compound, system, theory, remark, result
amorphous InGaZnO4, "In atom (with a share of the trapped electrons; neighbours O at 2.12, 2.15 and 2.19 Å; nearest metal Zn at 2.63 Å; 3.6 Å from the defect) at interstitial H (charge -1; as a hydroxyl; nearest metals Ga at 2.2 Å, Zn at 2.4 Å, Ga at 2.4 Å, In at 2.9 Å and Ga at 3.0 Å)", HSE06 on r2SCAN geometries, "such values missed their lab check, which had only other elements; a learned potential made the glass; metals trap two of the electrons, and in HSE06 such forms are almost never as stable as charge +1; includes a lasting rearrangement of the glass", C_Q(¹¹⁵In) -259 MHz; asymmetry ηQ of the quadrupole coupling tensor 0.27
amorphous In-Ga-Zn oxide (In:Ga:Zn = 4:1:1), "In atom (bonded to 6 O; to 5 O without the defect; 3.32 Å from the defect) at interstitial H (charge +1; as a hydroxyl; nearest metals Zn at 2.3 Å, In at 2.6 Å, Ga at 2.7 Å, In at 2.7 Å and In at 2.9 Å)", r²SCAN, "such values missed their lab check, which had only other elements; a learned potential made the glass; includes a lasting rearrangement of the glass", C_Q(¹¹⁵In) 261 MHz; asymmetry ηQ of the quadrupole coupling tensor 0.63
amorphous indium gallium zinc oxide with an atomic ratio of In:Ga:Zn = 3:1:2, "In atom (bonded to 5 O; to 6 O without the defect; 2.45 Å from the defect) at an O vacancy (charge 0; the missing O was bonded to 2 In and 1 Ga; nearest metals Ga at 1.5 Å, In at 1.8 Å, In at 2.5 Å, Ga at 3.4 Å and Zn at 3.5 Å)", HSE06 on r2SCAN geometries, "such values missed their lab check, which had only other elements; a learned potential made the glass", C_Q(¹¹⁵In) -233 MHz
amorphous indium gallium zinc oxide with an atomic ratio of In:Ga:Zn = 4:2:3, "In atom (with a share of the trapped electrons; neighbours O at 2.12, 2.20, 2.21, 2.23 and 2.29 Å; nearest metal In at 2.81 Å; 2.09 Å from the defect) at an O vacancy (charge 0; the missing O was bonded to 3 In; nearest metals In at 1.5 Å, In at 2.1 Å, In at 2.5 Å, Zn at 2.8 Å and Zn at 3.3 Å)", HSE06 on r2SCAN geometries, "such values missed their lab check, which had only other elements; a learned potential made the glass; the sign means little, as η is near 1", C_Q(¹¹⁵In) 87 MHz; asymmetry ηQ of the quadrupole coupling tensor 0.98
amorphous indium gallium zinc oxide with an atomic ratio of In:Ga:Zn = 10:1:1, "In atom (bonded to 6 O; 3.35 Å from the defect) at an O vacancy (charge +2; the missing O was bonded to 2 In and 1 Zn; nearest metals In at 2.1 Å, Zn at 2.2 Å, In at 2.6 Å, In at 3.3 Å and In at 3.4 Å)", LAK on r2SCAN geometries, "such values missed their lab check, which had only other elements; a learned potential made the glass", C_Q(¹¹⁵In) 146 MHz
amorphous indium gallium zinc oxide with an atomic ratio of In:Ga:Zn = 1:2:1, "In atom (bonded to 5 O at 2.05 to 2.18 Å), defect-free, quenched sample 4", r2SCAN with semicore states, "such values missed their lab check, which had only other elements; a learned potential made the glass; the sign means little, as η is near 1", C_Q(¹¹⁵In) -124 MHz
amorphous indium gallium zinc oxide with an atomic ratio of In:Ga:Zn = 2:2:1, "In atom (neighbours O at 2.09, 2.14, 2.17, 2.20 and 2.39 Å; nearest metal Ga at 3.08 Å; 3.12 Å from the defect) at interstitial H (charge +1; as a hydroxyl; nearest metals Ga at 2.5 Å, Ga at 2.5 Å, In at 2.6 Å, Ga at 2.7 Å and In at 3.1 Å)", HSE06 on r2SCAN geometries, "such values missed their lab check, which had only other elements; a learned potential made the glass", C_Q(¹¹⁵In) 282 MHz; asymmetry ηQ of the quadrupole coupling tensor 0.56
amorphous indium gallium oxide with an atomic In:Ga ratio of 1:1, "In atom (with a share of the trapped electrons; neighbours O at 2.10, 2.15, 2.19 and 2.30 Å; nearest metal In at 2.91 Å; 2.0 Å from the defect) at an O vacancy holding one H (charge -1; as H on metal; the missing O was bonded to 3 In and 1 Ga; nearest metals In at 2.0 Å, Ga at 2.1 Å, In at 2.2 Å, In at 2.4 Å and Ga at 3.2 Å)", HSE06 on r2SCAN geometries, "such values missed their lab check, which had only other elements; a learned potential made the glass; it may ionize in a larger cell; metals trap two of the electrons, and in HSE06 such forms are almost never as stable as charge +1", C_Q(¹¹⁵In) 192 MHz; asymmetry ηQ of the quadrupole coupling tensor 0.79